{"compound": "AgIrS₂ (silver iridium sulfide)", "space_group": "R3̄m", "system": "on the lattice of AuIrS2", "method": "optB88-vdW", "calculated energy band gap [eV]": 0.83}
{"compound": "InAlBAs₃", "space_group": "Pmn2₁", "method": "PBEsol", "calculated energy band gap [eV]": 0.25}
{"compound": "Li₄BaSb₂ (lithium barium antimonide)", "space_group": "R3̄m", "method": "HSE06", "calculated energy band gap [eV]": 1.01}
{"compound": "AlHCl", "space_group": "I4/mmm", "system": "on the lattice of InHCl", "method": "WC", "calculated energy band gap [eV]": 2.09}
{"compound": "intermetallic Mo₂PtRh", "space_group": "Pmm2", "method": "HSE06", "calculated energy band gap [eV]": 0.00}
{"compound": "CdGa2SnAs4", "space_group": "I-42m", "method": "HISS", "calculated energy band gap [eV]": 1.00}
{"compound": "HfMo₂Se₅Te", "space_group": "Cm", "method": "r2SCAN+SOC", "calculated energy band gap [eV]": 0.00}
{"compound": "Fe₂SiGe", "space_group": "P4/mmm", "method": "HSE06", "calculated energy band gap [eV]": 0.00}
{"compound": "Ba₂SrPbSe₄ (barium strontium lead selenide)", "space_group": "P2/m", "system": "+0.75% biaxial strain in the (001) plane", "method": "LDA", "calculated energy band gap [eV]": 2.21}
{"compound": "Ga₄Al₃PAs₆", "space_group": "R3m", "method": "HSE06", "calculated energy band gap [eV]": 1.78}
{"compound": "wurtzite-kesterite copper zinc silicon sulfide", "system": "+1% uniaxial strain along [100]", "method": "HSE06", "calculated energy band gap [eV]": 3.00, "expt.": "unstrained Cu2ZnSiS4 (wurtz-stannite, Pmn21): band gap = 2.97 eV (300 K, indirect)"}
{"compound": "Al₄PSb₃", "space_group": "I4̄2m", "method": "PBEsol", "calculated energy band gap [eV]": 0.99}